First-principles data

hybrid DFT (HSE06) predicts that the indium-vacancy pair (In_Ga–V_Ga) in gallium mononitride (charge 0, spin 3/2, about Cs symmetry, nucleus: Ga with 4 N at 1.92 to 1.95 Å, 5.2 Å from the atom with the most spin, mean of 2 alike) (remark: the isotropic part lacks core polarization) has an isotropic hf interaction constant a of ⁶⁹Ga of -32.8 MHz and a b(⁶⁹Ga) (axial hf term, A∥ = a + 2b) of 0.27 MHz.